Simulation summary

Compound & Symmetry & System & Method & Remark & Result \\
\hline
Ca$_{4}$RhPd$_{3}$ & P4/mmm, tetragonal & neutral Rh$_\text{Pd}$ defect (site 2 of 3), supercell size: 32 atoms & v2-sregTM & - & density of electronic states g(E) within roughly 0.4 eV on either side of the Fermi level 0.398 states/eV per atom \\
Hf$_{6}$Zn$_{5}$CoN$_{2}$ & Cm, monoclinic & two dopants in close proximity & hybrid DFT (HSE06) & doubtful: the average over energy may be far from the value at the Fermi level itself, and can even change the other way & density of electronic states g(E) within roughly 0.4 eV on either side of the Fermi level 0.438 states/eV per atom \\
Hf3Ge & P1 & neutral Hf vacancy (next to 4 Ge), 32-atom cell & r2SCAN-L & - & density of electronic states g(E) within roughly 0.4 eV on either side of the Fermi level 0.893 states/eV per atom \\
AuAg12Sn3 & Amm2 & Zn substituting for Sn (site 1 of 2), 1 in 6 & hybrid DFT (HSE06) & - & density of electronic states g(E) within roughly 0.4 eV on either side of the Fermi level 0.259 states/eV per atom \\
HfZrNi$_{2}$Ge$_{4}$ & P4mm, tetragonal & W$_\text{Zr}$ defect, 1 in every 4 substituted & DFT (LDA) & - & density of electronic states g(E) within roughly 0.4 eV on either side of the Fermi level 0.625 states/eV per atom \\
HfTa$_{5}$C$_{6}$ & P$\bar{3}$m1, trigonal & neutral Ta$_\text{Hf}$ defect, supercell size: 48 atoms & r2SCAN+SOC & - & density of electronic states g(E) within roughly 0.4 eV on either side of the Fermi level 0.289 states/eV per atom \\
YOs$_{3}$B$_{2}$ & P6/mmm, hexagonal & neutral Os$_\text{Y}$ defect, supercell size: 36 atoms & rev-vdW-DF2 & - & density of electronic states g(E) within roughly 0.4 eV on either side of the Fermi level 0.560 states/eV per atom \\
Mg4LaIr2 & P42/mnm & - & DFT (r2SCAN) & - & density of electronic states g(E) within roughly 0.4 eV on either side of the Fermi level 0.392 states/eV per atom \\
Al$_{4}$Zr$_{2}$C$_{5}$ & C2/m, monoclinic & Li$_\text{Al}$ defect (site 2 of 2), 1 in every 12 substituted & r2SCAN+rVV10 & - & density of electronic states g(E) within roughly 0.4 eV on either side of the Fermi level 0.254 states/eV per atom \\
Nb$_{2}$CN & P$\bar{6}$m2, hexagonal & neutral N$_\text{C}$ defect, supercell size: 32 atoms & vdW-DF-C09 & - & density of electronic states g(E) within roughly 0.4 eV on either side of the Fermi level 0.384 states/eV per atom \\
Ti3Mo3Al2 & R32 & Pb substituting for Mo, 1 in 12 & DFT-PBEsol & - & density of electronic states g(E) within roughly 0.4 eV on either side of the Fermi level 0.985 states/eV per atom \\
Ni2CuAl4 & C2/m & - & HSEsol & - & density of electronic states g(E) within roughly 0.4 eV on either side of the Fermi level 0.228 states/eV per atom \\
Ti10Ge3Si3 & Amm2 & neutral Ti vacancy (next to 2 Ge, 3 Si and 10 Ti), 32-atom cell & AM05 & - & density of electronic states g(E) within roughly 0.4 eV on either side of the Fermi level 0.746 states/eV per atom \\
La$_{2}$TiIr$_{4}$Ge$_{3}$ & C222, orthorhombic & Co$_\text{Ir}$ defect (site 1 of 3), 1 in every 12 substituted & DFT (r2SCAN) & - & density of electronic states g(E) within roughly 0.4 eV on either side of the Fermi level 0.649 states/eV per atom \\
ordered Zr$_{0.5}$Ti$_{0.5}$Se$_{2}$ & P2/m, monoclinic & Na$_\text{Ti}$ defect, 12.5% Na-doped & SCAN+rVV10 & - & density of electronic states g(E) within roughly 0.4 eV on either side of the Fermi level 0.262 states/eV per atom \\
ScRu$_{2}$RhGa$_{4}$ & R$\bar{3}$m, rhombohedral & In$_\text{Ga}$ defect (next to 6 Ga, 1 Rh, 4 Ru and 3 Sc), 1 in every 16 substituted & rev-vdW-DF2 & - & density of electronic states g(E) within roughly 0.4 eV on either side of the Fermi level 0.402 states/eV per atom \\
TiNb$_{2}$Sb & P4$_{2}$/mmc, tetragonal & neutral Sb$_\text{Ti}$ defect, supercell size: 32 atoms & DFT (r2SCAN) & - & density of electronic states g(E) within roughly 0.4 eV on either side of the Fermi level 0.816 states/eV per atom \\
Au$_{7}$Zn & Fm$\bar{3}$m, cubic & Hg$_\text{Zn}$ defect, 1 in every 4 substituted & SCAN+rVV10 & - & density of electronic states g(E) within roughly 0.4 eV on either side of the Fermi level 0.305 states/eV per atom \\
TiMoS$_{3}$Se & R3m, rhombohedral & - & r2SCAN+D3(BJ) & - & density of electronic states g(E) within roughly 0.4 eV on either side of the Fermi level 0.318 states/eV per atom \\
Ti$_{3}$TaMo$_{8}$ & Immm, orthorhombic & Cr$_\text{Mo}$ defect (next to 9 Mo, 2 Ta and 3 Ti), 1 in every 24 substituted & DFT (r2SCAN) & - & density of electronic states g(E) within roughly 0.4 eV on either side of the Fermi level 0.750 states/eV per atom \\
Ti$_{3}$Sn & Pm$\bar{3}$m, cubic & Au$_\text{Sn}$ defect, 1 in every 8 substituted & DFT-PBEsol & - & density of electronic states g(E) within roughly 0.4 eV on either side of the Fermi level 1.413 states/eV per atom \\
AgNi$_{5}$Se$_{8}$ & I$\bar{4}$m2, tetragonal & neutral Ag$_\text{Ni}$ defect (6-fold site), supercell size: 28 atoms & DFT-PBEsol & - & density of electronic states g(E) within roughly 0.4 eV on either side of the Fermi level 0.657 states/eV per atom \\
Hf$_{2}$TiN$_{3}$ & P2$_{1}$/m, monoclinic & O$_\text{N}$ defect (next to 5 Hf and 1 Ti), 1 in every 12 substituted & DFT (r2SCAN) & - & density of electronic states g(E) within roughly 0.4 eV on either side of the Fermi level 0.352 states/eV per atom \\
Ti$_{8}$Al$_{2}$CN$_{5}$ & P$\bar{3}$m1, trigonal & - & DFT (r2SCAN) & - & density of electronic states g(E) within roughly 0.4 eV on either side of the Fermi level 0.323 states/eV per atom \\
Ti$_{3}$Ir$_{2}$Ga$_{3}$ & P$\bar{6}$2m, hexagonal & neutral Ti$_\text{Ga}$ defect, supercell size: 24 atoms & r2SCAN+SOC & - & density of electronic states g(E) within roughly 0.4 eV on either side of the Fermi level 0.599 states/eV per atom \\
Y$_{6}$AuSe$_{5}$ & C2/m, monoclinic & - & SCAN+rVV10 & - & density of electronic states g(E) within roughly 0.4 eV on either side of the Fermi level 0.344 states/eV per atom \\
LaTiGe3 & P63/mmc & neutral La vacancy, 30-atom cell & DFT-PBEsol & - & density of electronic states g(E) within roughly 0.4 eV on either side of the Fermi level 0.462 states/eV per atom \\
NbAu$_{2}$ & P6/mmm, hexagonal & Cr$_\text{Nb}$ defect, 1 in every 9 substituted & hybrid DFT (HSE06) & - & density of electronic states g(E) within roughly 0.4 eV on either side of the Fermi level 0.294 states/eV per atom; spin polarization near the Fermi level 3.07 %; total spin moment m$_{s}$ of the cell 3.271 μB; highest spin moment of any atom 4.012 μB \\
Mg2RuPt9 & P4/mmm & neutral Mg vacancy, 24-atom cell & hybrid DFT (HSE06) & - & density of electronic states g(E) within roughly 0.4 eV on either side of the Fermi level 0.640 states/eV per atom \\
HfZr$_{2}$N & R$\bar{3}$m, rhombohedral & O$_\text{N}$ defect, 1 in every 7 substituted & N12 & - & density of electronic states g(E) within roughly 0.4 eV on either side of the Fermi level 0.931 states/eV per atom \\
Hf$_{2}$Ta$_{3}$VC$_{6}$ & P3m1, trigonal & neutral Vac$_\text{C}$ defect (site 2 of 6), supercell size: 48 atoms & hybrid DFT (HSE06) & - & density of electronic states g(E) within roughly 0.4 eV on either side of the Fermi level 0.234 states/eV per atom \\
Hf$_{2}$ZrC$_{2}$N & P3m1, trigonal & B$_\text{C}$ defect (next to 6 Hf), 25% B-doped & optB86b-vdW & - & density of electronic states g(E) within roughly 0.4 eV on either side of the Fermi level 0.243 states/eV per atom \\